First-principles data

Within r2SCAN+rVV10 shifted to the HSE06 gap, tetragonal Fr2IF (P4/nmm, #129) is found to have an onset of direct absorption at 1 per μm of 4.72 eV, a calculated onset above band gap of 0.06 eV, an onset of direct absorption at 10 per μm of 5.41 eV, a direct absorption at 589 nm of 0.00 per μm and an efficiency of an ideal solar cell 0.5 μm thick by direct absorption of 0.0 %.